Calculated properties

YGaN2 in P-3m1 was studied in LDA (remark: doubtful: it includes the strain energy of another functional's geometry), where its formation energy equals -1.1 eV/atom.